DFT results

compound; symmetry; system; functional; largest eigenvalue of the on-site force-constant matrix (all other atoms held fixed) [eV/Å²]; on-site force constant along the intermediate principal axis (all other atoms fixed) [eV/Å²]; lowest eigenvalue of the single-atom Hessian (all other atoms frozen) [eV/Å²]
alpha-Al2O3; R-3c; N on O's site next to a vacancy of Al, charge -3, C1 symmetry, atom: the defect's N, with 3 Al as neighbours; r2SCAN; 35.4; 22.6; 9.68
cubic O3Y2; Ia-3, No. 206; defect pair of a fluorine-for-oxygen substitution and a silicon-for-yttrium substitution (F_{O}–Si_{Y}), charge 0, C1 symmetry, atom: the defect's F, with 3 Y as neighbours; r2SCAN; 11.2; 5.03; 2.15
4H-CSi; -; defect pair of a carbon antisite on the silicon site and a magnesium-for-silicon substitution (C_{Si}–Mg_{Si}), 4H polytype, charge -2, C1 symmetry, atom: the defect's C, with 4 C as neighbours; r2SCAN; 24.9; 20.1; 19.7